First-principles data

We ran GGA-PBE on Sb substituting for Sn (site 1 of 3) in SiSn (space group P3m1) (1 in 12) (remark: doubtful) and found that its near-Fermi-level density of states (DOS, window half-width ≈ 0.4 eV) is 0.245 states/eV per atom.
When PtMoSe3Te (space group P3m1) is calculated with rev-vdW-DF2, the near-Fermi-level density of states (DOS, window half-width ≈ 0.4 eV) is 0.471 states/eV per atom.
We ran GGA-PBE on Pb substituting for Al (next to 10 Al and 2 Mo) in MoAl5 (space group C2/c) (1 in 30) and found that its near-Fermi-level density of states (DOS, window half-width ≈ 0.4 eV) is 0.296 states/eV per atom.
We ran r²SCAN on FeCo7 (space group No. 187) and found that its near-Fermi-level density of states (DOS, window half-width ≈ 0.4 eV) is 0.895 states/eV per atom, its spin polarisation near the Fermi level is -72.96 % and its largest on-site spin moment is 2.765 μB.
We ran GGA-PBEsol on Na on the Ag site (3-fold site) in Ag5Pb2O6 (space group No. 162) (1/10 substitution) and found that its near-Fermi-level density of states (DOS, window half-width ≈ 0.4 eV) is 0.111 states/eV per atom.
We ran PBE+D2 on As on the Se site in δ-FeSe (x_As = 25%) and found that its near-Fermi-level density of states (DOS, window half-width ≈ 0.4 eV) is 1.121 states/eV per atom, its spin polarisation near the Fermi level is -45.57 %, its net μ_spin per cell is 9.063 μB and its largest on-site spin moment is 2.461 μB.
When Zn on the Pt site (site 1 of 3) in Co3Pt2Al (space group No. 10) (x_Zn = 25%) is calculated with LAK, the near-Fermi-level density of states (DOS, window half-width ≈ 0.4 eV) is 0.503 states/eV per atom, the spin polarisation near the Fermi level is -44.08 %, the net μ_spin per cell is 12 μB and the largest on-site spin moment is 2.097 μB.
We ran GGA-PBE on Nb substituting for Mo in NiMoP2 (space group P63/mmc) (1 in 8) and found that its near-Fermi-level density of states (DOS, window half-width ≈ 0.4 eV) is 0.334 states/eV per atom.
When HfTa2Ge6 (space group No. 21) is calculated with LAK, the near-Fermi-level density of states (DOS, window half-width ≈ 0.4 eV) is 0.255 states/eV per atom.
We ran r2SCAN+D3(BJ) on TiTaSi2 (space group No. 187) and found that its near-Fermi-level density of states (DOS, window half-width ≈ 0.4 eV) is 0.457 states/eV per atom.
When Co on the Cu site in NiCu (space group No. 187) (x_Co = 8.33%) is calculated with DFT-LDA, the near-Fermi-level density of states (DOS, window half-width ≈ 0.4 eV) is 1.130 states/eV per atom, the spin polarisation near the Fermi level is -31.65 % and the net μ_spin per cell is 4.6 μB.
We ran rev-vdW-DF2 on YHf2B6 (space group No. 166) and found that its near-Fermi-level density of states (DOS, window half-width ≈ 0.4 eV) is 0.174 states/eV per atom and its mixing energy relative to YB2 and HfB2 in the P6/mmm structure is 19.77 meV/atom.